[r2SCAN+U+rVV10 shifted to the HSE06 gap] Rb2NiBr2Cl2 in Cmmm: refractive index n (λ → ∞) = 1.67, high-frequency relative permittivity = 2.78, refractive index at a wavelength of 589 nm = 1.70, optical anisotropy Δn in the long-wavelength limit = 0.140, 589 nm birefringence = 0.176, Abbe no. = 23